Calculated properties

Crystal & Case & Method & Remark & Isotropic As-75 hyperfine coupling of the atom with the most spin (charge state -1) [MHz] \\
\hline
arsenic dangling bond (backed by two gallium atoms and one indium atom) with added fluorine near the interface of In0.5Ga0.5As(110) with Al2O3 & 0.6 Å into the In0.5Ga0.5As from interface 1, the upper (110) face of In0.5Ga0.5As against Al2O3 & HSE06 & one site in one model; the passivant doesn't stay bonded at the defect; the defect moves or rebonds away from this site; this method missed its lab check & 39.7 \\